* LiBa2ReN4 (P21/m): DFT (r2SCAN) E$_{f}$ -1.0 eV per atom
* Heusler Ni$_{2}$MnGe: DFT (r2SCAN) E$_{f}$ -0.3 eV per atom
* Nb2Mn3Si (P63/mmc): DFT (r2SCAN) E$_{f}$ -0.3 eV per atom
* RbCuTe3 (P21/c): DFT (r2SCAN) E$_{f}$ -0.4 eV per atom
* ordered Sr$_{0.8}$Ca$_{0.2}$Cl$_{2}$ (Immm, no. 71): hybrid DFT (HSE06) E$_{f}$ -2.6 eV per atom
* ordered Zr$_{0.75}$Ti$_{0.25}$N (R$\bar{3}$m, no. 166): r2SCAN+rVV10 E$_{f}$ -2.0 eV per atom
* YSb$_{3}$O$_{9}$ (P2$_{1}$/m, no. 11): DFT (r2SCAN) E$_{f}$ -2.0 eV per atom
* Zn$_{2}$Si$_{2}$As$_{3}$P (C2, no. 5): DFT (r2SCAN) E$_{f}$ -0.3 eV per atom
* Sr$_{4}$Ti$_{3}$O$_{10}$ (I4/mmm, no. 139): DFT (r2SCAN) E$_{f}$ -3.4 eV per atom
* Ti$_{3}$SnC$_{2}$ (P6$_{3}$/mmc, no. 194): DFT (LDA) E$_{f}$ -0.9 eV per atom
* Li$_{4}$Tb$_{3}$Sn$_{4}$ (Immm, no. 71): DFT (r2SCAN) E$_{f}$ -0.7 eV per atom
* Li$_{2}$BaSnTe$_{4}$ (I$\bar{4}$2m, no. 121): HSE06+D3 E$_{f}$ -1.1 eV per atom
* LiV2O5 (Pmn21): r2SCAN+U E$_{f}$ -2.4 eV per atom
* AgHgVO4 (C2): DFT (r2SCAN) E$_{f}$ -1.4 eV per atom
* GdCuSi$_{2}$ (Cmcm, no. 63): DFT (r2SCAN) E$_{f}$ -0.6 eV per atom
* FeNi$_{31}$ (I4/mmm, no. 139): DFT (r2SCAN) E$_{f}$ 0.0 eV per atom